Computed values

With r²SCAN+rVV10 and r²SCAN, we obtain for CuAlGeTe₄ (I4̄, no. 82) a ν of the strongest IR band of 317 1/cm, an integrated IR intensity (strongest peak) of 442 km/mol, an infrared intensity sum of 1131 km/mol and a highest LO frequency of the IR-active modes of 325 1/cm.
Calculations on Mn₂SiO₃(OH)₂·H₂O (Pca2₁, no. 29) with r²SCAN+U+rVV10 and HSE06 yield a ν of the strongest IR band of 2826 1/cm, an integrated IR intensity (strongest peak) of 3146 km/mol, an infrared intensity sum of 12810 km/mol and a highest LO frequency of the IR-active modes of 3720 1/cm.
Calculations on Sn₂SeS₃ (P1̄, no. 2) with r²SCAN+rVV10 and r²SCAN yield a ν of the strongest IR band of 199 1/cm, an integrated IR intensity (strongest peak) of 689 km/mol, an infrared intensity sum of 2186 km/mol and a highest LO frequency of the IR-active modes of 343 1/cm.
Calculations on NaAgMoO₄ (Pnma, no. 62) with DFT (r2SCAN) yield a ν of the strongest IR band of 809 1/cm, an integrated IR intensity (strongest peak) of 1180 km/mol, an infrared intensity sum of 3331 km/mol and a highest LO frequency of the IR-active modes of 904 1/cm.
Calculations on C4H14N2O10Te2V2 (P-1) with r²SCAN+U+rVV10 and r²SCAN+U yield a ν of the strongest IR band of 2997 1/cm, an integrated IR intensity (strongest peak) of 3674 km/mol, an infrared intensity sum of 23458 km/mol and a highest LO frequency of the IR-active modes of 3372 1/cm.
Calculations on brownmillerite-type Sr₂Fe₂O₅ (Ima2, no. 46) with r²SCAN+U and HSE06 yield a ν of the strongest IR band of 302 1/cm, an integrated IR intensity (strongest peak) of 917 km/mol, an infrared intensity sum of 7732 km/mol and a highest LO frequency of the IR-active modes of 715 1/cm.
With DFT (r2SCAN), we obtain for CaIn2O4 (Cmcm) a ν of the strongest IR band of 294 1/cm, an integrated IR intensity (strongest peak) of 1293 km/mol, an infrared intensity sum of 4812 km/mol and a highest LO frequency of the IR-active modes of 642 1/cm.
Calculations on Bi3AsTe6 (R3m) with r²SCAN+rVV10 and r²SCAN yield a ν of the strongest IR band of 52 1/cm, an integrated IR intensity (strongest peak) of 4194 km/mol, an infrared intensity sum of 7088 km/mol and a highest LO frequency of the IR-active modes of 176 1/cm.